PET-OMat-S (machine-learned potential) gives Cu2Cr2PAs (P4mm) a bulk modulus of 111 GPa.